Calculated properties

Q: What does revPBE+D3 give for a sheet of SnSSe (two layers, turned 180°, Se over Se) (remark: doubtful)?
A: The electron affinity is 5.78 eV.